1. MnBi$_{2}$Te$_{4}$, neutral Bi-on-Te antisite ($\mathrm{Bi_{Te}}$) (next to 3 Mn) in a sheet, under +0.8% of biaxial strain in its plane, 28-atom cell: DFT-PBEsol separation of the outermost nuclei along the surface normal 10.75 Å, average outward displacement of the defect's nearest neighbors 0.060 Å, greatest distance moved by any host atom 0.062 Å
2. Cs$_{2}$MoTlF$_{6}$ (space group Fm$\bar{3}$m, No. 225), (110) slab, 10.1 Å film: r2SCAN+D3(BJ) (remark: doubtful: it includes the strain energy of another functional's geometry) surface formation energy 0.35 J m⁻²
3. CaV$_{2}$O$_{6}$ (space group C2/m, No. 12), (010) slab, 7.3 Å film: DFT-PBE surface formation energy 0.40 J m⁻²
4. InHF$_{2}$ (space group P4/mmm, No. 123): HSE06@PBE calculated widest DOS gap near the Fermi level E$_{F}$ 2.264 eV, calculated highest occupied to lowest unoccupied eigenvalue gap 2.264 eV